SbBr4Cl (P-1) by r²SCAN+D4 -> mass density 4.13 g/cm³, energy relative to competing phases 13 meV per atom